{"formula": "Na3Ag2AuF6", "sg": "C2/m", "xc": "TASK", "remark": "doubtful", "hole effective mass (harmonic mean over directions) [m0]": 1.286}
{"formula": "O7Sb4", "sg": "P-1, #2", "xc": "r²SCAN", "remark": "doubtful", "hole effective mass (harmonic mean over directions) [m0]": 1.782}
{"formula": "Ba2CdS4Sr", "sg": "P2/m, #10", "xc": "r²SCAN+SOC", "hole effective mass (harmonic mean over directions) [m0]": 0.633}
{"formula": "CdPb2SSe2", "sg": "P-3m1, #164", "xc": "r²SCAN+rVV10", "hole effective mass (harmonic mean over directions) [m0]": 0.367}
{"formula": "tetragonal lanthanum fluoroselenide", "xc": "r²SCAN+D3(BJ)", "hole effective mass (harmonic mean over directions) [m0]": 0.494}
{"formula": "Ba3Ca2Bi2O2", "sg": "P-4m2", "xc": "r²SCAN", "hole effective mass (harmonic mean over directions) [m0]": 0.215}
{"formula": "Al2Ba2Se5", "sg": "P-3m1, #164", "xc": "rVV10", "remark": "doubtful", "hole effective mass (harmonic mean over directions) [m0]": 0.761}
{"formula": "Be2Cd2SeTe3", "sg": "Fmm2, #42", "xc": "r²SCAN", "hole effective mass (harmonic mean over directions) [m0]": 0.292}
{"formula": "InGa4AlN6", "sg": "P3m1", "xc": "TASK", "hole effective mass (harmonic mean over directions) [m0]": 0.702}
{"formula": "AgAsBe", "sg": "P6_3/mmc, #194", "xc": "r²SCAN+D4", "hole effective mass (harmonic mean over directions) [m0]": 0.353}
{"formula": "YScAl2N4", "sg": "C2/m", "xc": "PBEsol", "hole effective mass (harmonic mean over directions) [m0]": 0.468, "shear modulus (VRH average) [GPa]": 114.1, "Hill-averaged Young's modulus [GPa]": 287.8, "ν (Hill average)": 0.261, "isotropic aggregate V_P [km/s]": 8.583}
{"formula": "AgB2CuS4", "sg": "I-4, #82", "xc": "PBEsol", "hole effective mass (harmonic mean over directions) [m0]": 0.739, "shear modulus (VRH average) [GPa]": 47.03, "Hill-averaged Young's modulus [GPa]": 124.3, "highest Γ-point phonon frequency of the simulation cell [cm^-1]": 649.6, "ΔE_mix vs. I-42d CuBS2 and I-42d AgBS2 [meV/atom]": 28.54, "ν (Hill average)": 0.321}
{"formula": "Cd4HgS6Zn", "sg": "P3m1, #156", "xc": "r²SCAN+SOC", "hole effective mass (harmonic mean over directions) [m0]": 0.736}
{"formula": "Ag2BeBr3I", "sg": "Cm, #8", "xc": "r²SCAN", "remark": "doubtful", "hole effective mass (harmonic mean over directions) [m0]": 1.319}
{"formula": "Sn2PbZnSeTe3", "sg": "Amm2", "xc": "HSE06", "remark": "doubtful: the gap is so narrow that the bands may be inverted", "hole effective mass (harmonic mean over directions) [m0]": 0.089}
{"formula": "Hf2O6PbSn", "sg": "R3m, #160", "xc": "LDA", "hole effective mass (harmonic mean over directions) [m0]": 1.036}